Calculations on the reaction Ti(N(CH3)2)2(CH3)Cl* → Ti(N(CH3)2)2Cl* + CH3* on Al-terminated γ-TiAl(110) with rev-vdW-DF2 yield a Ti-C separation at the saddle point for the dissociating bond of 3.45 Å, a magnitude of the imaginary vibrational wavenumber at the saddle point, slab kept rigid of 44 cm⁻¹, a net Bader charge of the adsorbate at the transition state of -1.59 e and a zero-point energy correction to the forward activation energy of -0.03 eV. With r2SCAN-D4//ωB97X-D3(BJ), we obtain for the gas-phase dissociative electron attachment e⁻ + dmbd → CH3C(CH2)CCH2 + CH3⁻ (parent molecule: 2,3-dimethyl-1,3-butadiene) (remark: not checked against measurements) a 0 K thermochemical limit for the reaction of 3.55 eV. Calculations on L1₂-ordered Pt3Ag (relaxed using the r2SCAN functional) with HSE06 + Boltzmann transport with a constant mean free path (remark: the same calculation in r2SCAN missed its lab check) yield an apparent Hall density at T = 295 K based on the magnitude of the average R_H of 5.54 ×10²² cm⁻³ and a Hall-effect mobility at 295 K per nm of carrier mean free path of 1.55 cm² V⁻¹ s⁻¹. With HSE06, we obtain for an O vacancy near the interface of SiO2 on Si3N4 (2.7 Å into the amorphous SiO2 from interface 1, at a site bonded to 2 Si) (remark: one site in one model; this method missed its lab check) a vertical transition level relative to the a-Si3N4 valence band maximum, q = +2 → +1 of 3.41 eV, a structural relaxation energy after vertical charging, q = +2 to q = +1 of 2.59 eV and a total mass-weighted displacement, +2/+1 of 4.3 amu^½ Å. Calculations on the gas-phase dissociation PO2 → PO + O with ωB97M-V//ωB97X-D3(BJ) (remark: not checked against measurements) yield a 0 K bond dissociation energy of 5.11 eV. Calculations on a slab model of the orthorhombic Pca21 HfO2 (111) surface (free-standing, 5 cation layers) (P ∥ c, 1 NH3(ads) per face, 45 Å² cell) with r2SCAN+rVV10 (remark: not checked against measurements) yield a mean cation–O bond length for 4-coordinate O on the positively polarized surface of 2.17 Å and an average net atomic charge (Bader) of oxygen with 4 cation neighbors at the polarization's positive face of -1.35 e. With r2SCAN+rVV10, we obtain for a substrate-free Hf0.5Zr0.5O2 film 6 cation layers thick, cut parallel to the (100) plane of the monoclinic P21/c crystal (alternately stacked Hf and Zr planes, 2 F replacing one O at a coverage of 2 substitution(s) per 27 Å² cell on each face) (remark: not checked against measurements) a relative change in interlayer spacing from the bulk value for cation layers 1 and 2 (layer 1 at the surface, mean of the two faces) of 11.9 %, a relative change in interlayer spacing from the bulk value for cation layers 2 and 3 (layer 1 at the surface, mean of the two faces) of -1.1 % and a relative change in interlayer spacing from the bulk value for cation layers 3 and 4 (layer 1 at the surface, mean of the two faces) of 2.5 %. With a mean-field microkinetic model on rev-vdW-DF2 (worse than guessing on published processes), we obtain for the thermal ALD cycle MoCl4 / purge / H2O / purge for Mo on Mo(111) (doses: 10 Pa for 2 s then 100 Pa for 10 s, with 5 s purges) (remark: this model missed its lab check; saturation is unsure, as dense layers rebuild the surface; no growth of Mo, with solid MoO2 favoured; that may be false, as this functional puts deposition too far uphill) a net Mo GPC at 200 °C of 0.00 atoms/nm², a net Mo GPC at 300 °C of 0.00 atoms/nm² and a net Mo GPC at 400 °C of 0.00 atoms/nm². With ωB97X-D3(BJ), we obtain for gaseous Cu(vtms) (name: (vinyltrimethylsilane)copper) a Hirshfeld charge of the copper atom of -0.05 e, a Hirshfeld charge on the vinyltrimethylsilane ligand of 0.05 e, a Hirshfeld spin population ρ_spin(Cu) of 0.85 and a Hirshfeld spin population on the vinyltrimethylsilane ligand of 0.14. Calculations on H2O adsorbed on Ni/Si-terminated NiSi(010) (axes b < a < c) with rev-vdW-DF2 yield a smallest bond length between O of the adsorbate and Si of the surface of 1.95 Å and a r_max(O–H), adsorbate-internal bonds of 1.01 Å. Calculations on P substituting for S in free-standing monolayer GaS with rev-vdW-DF2 (remark: not checked against measurements) yield a formation energy when neutral (from black P and α-S) of 1.98 eV. With rev-vdW-DF2//PBE0-D3(BJ), we obtain for the gas-phase reaction RuOF3 → RuF3 + O (remark: not checked against measurements) a molar reaction enthalpy at 298 K of 503.2 kJ/mol. With r2SCAN+rVV10, we obtain for free-standing SnO2(110) (α-PbO2-type parent phase, Pbcn, No. 60, thickness of 6 cation layers) (indexed with a = 4.7 Å, b = 5.7 Å, c = 5.2 Å, no adsorbates) (remark: not checked against measurements; the k-mesh can miss a band edge) an average bulk-based EA of the two surfaces of 5.81 eV. Calculations on gaseous Ir(PH3) (name: (phosphine)iridium) with CCSD(T)//ωB97X-D3(BJ) (remark: not checked against measurements; a ground state's spin is unsure) yield an adiabatic electron affinity of 0.69 eV and a vertical photodetachment energy of the anion of 0.76 eV. Calculations on N on As's site at the As core of the Lomer edge dislocation in GaAs [F-43m] (Burgers vector 1/2⟨110⟩, line along ⟨110⟩, glide plane (001), core structure: 5/7 ring, one defect per 16.0 Å of line) with r2SCAN (remark: this method missed its lab check in Si; the crystal between the cell's cores is strongly sheared) yield a segregation energy to the dislocation with E_F at VBM + 0.24 eV, sign chosen so that positive means attraction of 1.75 eV and a segregation energy to the dislocation with E_F at VBM + 0.37 eV, sign chosen so that positive means attraction of 1.75 eV. With optB86b-vdW on r2SCAN geometries, we obtain for a Ti_{W} center in W2N [I41/amd, No. 141] (remark: not checked against measurements; the host's order may not be its lowest) a dissolution energy of Ti with elemental bulk Ti and W as reference states of -2.59 eV.